Calculated properties

SiH3OC(CH3)(CHC(CH3)(O))* → acac* + SiH3* on the Si-terminated NiSi2(111) surface, acac: acetylacetonate
functional: RPBE//rev-vdW-DF2
remark: a lower, chelated state may have been missed
activation barrier from the adsorbed reactant: 0.74 eV

reaction Sn(CH3)(OH)2-OSn(OH)2CH3 + NH3 (aqueous Sn–O cleavage, tin-oxo resist cluster model), microsolvated by 3 extra waters, 1 mol/L etchant, metal binds the entering ligand first
functional: r²SCAN-D4/SMD//B3LYP-D4
remark: this method missed its lab check; the change with temperature is unreliable; the metal has fewer neighbors than in many solids, so may react far more easily than its film; the metal may hold too few waters; ωB97M-V's barriers on metals are below measured ones; forms with a further bridge, which can be much lower, were left out
log10 of the Eyring rate per bond in s⁻¹ (80 °C, 1 mol/L of etchant): 9.1

low-density a-InGaZnO4 (ρ = 4.75 g/cm³), Ga atom (neighbours O at 1.81, 1.82 and 1.87 Å; nearest metal In at 2.81 Å; 1.85 Å from the defect) with the most spin in its sphere at an O vacancy (charge +1; the missing O was bonded to 2 In and 1 Ga; nearest metals Ga at 1.8 Å, In at 2.1 Å, Zn at 3.3 Å, In at 3.5 Å and In at 3.7 Å)
functional: LAK on r²SCAN geometries
remark: not checked against measurements; a learned potential made the glass; the isotropic part lacks core polarization; this form is never the stable one in HSE06
isotropic ⁶⁹Ga hyperfine coupling: 1015 MHz
principal ⁶⁹Ga hyperfine value (smallest in size): 957 MHz
principal ⁶⁹Ga hyperfine value (middle in size): 958 MHz
principal ⁶⁹Ga hyperfine value (largest in size): 1129 MHz

CCN(a) → C2(a) + N(a) on the Al-terminated (110) face of Al3Ti
functional: harmonic transition-state theory on rev-vdW-DF2
remark: this method missed its lab check on barriers
log10 of the forward rate constant in s⁻¹ (200 °C): -2.1
log10 of the forward rate constant in s⁻¹ (300 °C): 0.6
log10 of the forward rate constant in s⁻¹ (400 °C): 2.4
log10 of the backward rate constant in s⁻¹ (300 °C, per site at unit coverages): 1.4

adsorbate-free (111) surface of CoSi2 with Si/Co/Si as its top three atomic layers, surface Si atom (bonded to 3 Co and 2 Si, and to Cl of the adsorbate; level with the adsorbate-free surface's top heavy atom) beside reacted InCl3 (split into Cl2In (on Co and Si) and Cl (on Co and Si)), at a coverage of 0.91/nm²
functional: r²SCAN ΔSCF on r²SCAN+rVV10 geometries
remark: its lab check passed, but had no case like this; other products may be lower
core-level Si 2p3/2 binding energy (from the Fermi level, calibrated to one measured line): 99.66 eV
core-level Si 2p3/2 binding-energy shift (relative to the substrate's own line): 0.27 eV
initial-state part of the Si 2p3/2 shift (relative to the substrate's own line): 0.31 eV
final-state (screening) part of the Si 2p3/2 shift (relative to the substrate's own line): -0.04 eV

amorphous oxide with a metal composition of In:Ga:Zn = 5:1:6, O atom (bonded to 2 In and 2 Zn; 3.03 Å from the defect) at an O vacancy holding one H (charge -1; as H on metal; the missing O was bonded to 2 In and 2 Zn; nearest metals Zn at 1.8 Å, In at 2.0 Å, Zn at 2.3 Å, In at 2.7 Å and In at 3.7 Å)
functional: LAK on r²SCAN geometries
remark: such values missed their lab check; a learned potential made the glass; it may ionize in a larger cell; metals trap two of the electrons, and in HSE06 such forms are almost never as stable as charge +1
quadrupole coupling C_Q of ¹⁷O: -1.94 MHz

dissociation of adsorbed SiHF2 into adsorbed SiHF and F on the Ni/Si-terminated NiSi(111) surface
functional: harmonic transition-state theory on optB88-vdW//rev-vdW-DF2
remark: the same calculation in rev-vdW-DF2 missed its lab check on barriers; the saddle has no imaginary mode on a rigid slab
log10 of the forward rate constant in s⁻¹ (200 °C): 5.7
log10 of the forward rate constant in s⁻¹ (300 °C): 6.8
log10 of the forward rate constant in s⁻¹ (400 °C): 7.6
log10 of the backward rate constant in s⁻¹ (300 °C, per site at unit coverages): 4.2

Al(111)-supported W5 cluster, most stable horizontal arrangement
functional: r²SCAN+rVV10
shortest W-W distance within the cluster: 2.32 Å
shortest distance to a surface Al atom: 2.58 Å
net Hirshfeld spin moment on the cluster: 0.0 μB
adhesion energy against the free cluster frozen in this shape (positive if bound): 14.28 eV